DFT results

| formula | symmetry | system | method | remark | result |
|---|---|---|---|---|---|
| monoclinic HfO2 | P21/c | Mg_Hf-C_O, most favourable atomic arrangement for each defect charge | HSE06 | the supercell may bias an open shell's anisotropy; a charge isn't stable at this strain; not checked against measurements | Fermi level above E_V at which the stable charge state changes between +2 and +1, for a hydrostatic volume change of +1.5% 3.526 eV; Fermi level above E_V at which the stable charge state changes between +2 and +1, with +2% biaxial strain in the (001) plane 3.560 eV |
| anatase TiO2 | I41/amd | Fe_Ti, most favourable atomic arrangement for each defect charge | HSE06 | an unsure charge correction; the supercell may bias an open shell's anisotropy; not checked against measurements | Fermi level above E_V at which the stable charge state changes between 0 and -1, for a hydrostatic volume change of +1.5% 1.072 eV; Fermi level above E_V at which the stable charge state changes between 0 and -1, with +2% biaxial strain in the (001) plane 1.135 eV; ε(0/-1) − E_VBM under [100] uniaxial stress at +1% strain 1.147 eV |